DFT results

Crystal	Symmetry	Case	Theory	Remark	Result	measured
monoclinic Ni4SiGe3	Pm, #6	-	r2SCAN+SOC	-	DOS within ~0.4 eV of E_F 0.306 states/eV per atom	-
PtCdPb	F-43m	-	GGA-PBE	-	DOS within ~0.2 eV of E_F 0.377 states/eV per atom; Fermi velocity averaged over the Fermi surface 9.589 10⁵ m/s	-
tetragonal YRu2Si2	I4/mmm, #139	(100) slab, 8.3 Å thick	GGA-PBEsol	-	surface formation energy 2.48 J/m^2	-
tetragonal ScInN2	P4/mmm, #123	(110) slab, 11.4 Å thick	HSEsol	-	CBM depth below vacuum 3.39 eV	-
NbW3S8	P-6m2	neutral S vacancy (site 3 of 4), 36-atom cell	GFN1-xTB (tight binding)	doubtful: the average over energy may be far from the value at the Fermi level itself, and can even change the other way	DOS within ~0.4 eV of E_F 0.273 states/eV per atom	-
cubic Au	Fm-3m, #225	(111) slab, 14.2 Å thick	DFT-LDA	doubtful: it includes the strain energy of another functional's geometry	surface formation energy 1.21 J/m^2	Au (Fm-3m): mean surface energy = 1.37 J/m² (measurement temperature uncertain)
rhombohedral GeSb2Te4	R3m, #160	sheet, layer number N = 1	DFT-LDA	doubtful	CBM depth below vacuum 4.87 eV	-
cubic BAs	F-43m, #216	(110) slab, 5.1 Å thick	GGA-PBEsol	doubtful	workfunction 5.56 eV	-
monoclinic AlSe	C2/m, #12	-	r2SCAN+D3(BJ)	-	calculated largest gap near E_F 1.547 eV; calculated energy gap between occupied and unoccupied states 1.547 eV	-
antifluorite Be2B	-	(111) slab, 10.6 Å thick	RPBE	-	DOS within ~0.2 eV of E_F 0.333 states/eV per atom	-
monoclinic YGaAl2N4	C2/m, #12	(010) slab, 7.7 Å thick	r2SCAN meta-GGA	-	average nearest-neighbor distance ⟨d_NN⟩ 2.002 Å; vertical distance between the film's topmost and bottommost nuclei 6.538 Å; shortest interatomic distance d_min 1.896 Å	-
tetragonal InGa3Al2N6	P-4m2, #115	lead substituting for indium, 1 in every 4 substituted	PBE+D3	doubtful: it includes the strain energy of another functional's geometry	substitution energy E_sub 2.40 eV	-
trigonal In3PSb2	P3m1, #156	-	PET-MAD-S 1.6 (machine-learned potential)	-	VRH shear modulus G 22.11 GPa; Hill Young's modulus E_H 57.54 GPa; c11 80.87 GPa; c12 31.81 GPa; c13 29.43 GPa; c33 91.71 GPa	-
monoclinic GeSi2N4	P21/m, #11	(001) slab, 13.6 Å thick	PBEsol+D3	-	IP 7.15 eV	-
monoclinic WMoN2	Cm, #8	neutral tungsten-on-molybdenum antisite defect (site 2 of 2), periodic cell with 24 atoms	GGA-PBEsol	-	average nearest-neighbor outward relaxation at the defect site -0.022 Å; largest displacement of a host atom 0.024 Å	-
Zn4ZrP2As2	P4/mmm	Ge substituting for As (8-fold site), 25% Ge	r2SCAN meta-GGA	-	DOS within ~0.4 eV of E_F 0.189 states/eV per atom	-
tetragonal NiIr	P4/mmm, #123	-	GGA-PBE	-	cell volume per atom 12.8 Å^3/atom	-
monoclinic As2S3	C2/m, #12	neutral sulfur monovacancy (site 3 of 3), periodic cell with 30 atoms	PBE+D3	-	calculated largest gap near E_F 0.732 eV; calculated energy gap between occupied and unoccupied states 0.732 eV	undoped As2S3 (amorphous): optical gap = 2.26 eV (298 K, photon energy where absorption coefficient is 100 cm-1)
orthorhombic HfTiO4	Pmn21, #31	-	MACE-MPA-0 (machine-learned potential)	-	cell volume per atom 19.2 Å^3/atom	-
orthorhombic Y2Sc2In3N7	Imm2, #44	-	PET-OMat-S (machine-learned potential)	-	bulk modulus B_0 161 GPa	-
tetragonal Co9S8	I4/mmm, #139	manganese substituting for cobalt (7-fold site), 1 in every 18 substituted	GGA-PBE	-	substitution energy E_sub 0.17 eV	-
TaMo	Cmmm	(010) surface, 11.7 Å film	GGA-PBE	-	workfunction 4.64 eV	-
tetragonal SrNi2Ge2	I4/mmm, #139	(101) slab, 11.5 Å thick	GGA-PBE	doubtful: it includes the strain energy of another functional's geometry	surface formation energy 0.99 J/m^2	-
monoclinic BiSbTe3	P2/m, #10	sheet, 2 ML	PBE+D3(BJ)	-	CBM depth below vacuum 4.34 eV	-